1. Zr₉Sn₂C₆Sb₂ (0 0 1) (P2/m, no. 10): r²SCAN vacuum work function 5.2 eV
2. Ru₃Rh (0001) (R-3m, no. 166): r²SCAN vacuum work function 5.0 eV